{"formula": "PbRhMnTi", "sg": "#216", "xc": "SCAN", "density of states within about 0.2 eV of the Fermi level [states/eV per atom]": 0.109}